Calculated properties

tetragonal K2MgGeSe4 in I-42m was studied in DFT (PBEsol), where its formation energy equals -0.95 eV per atom.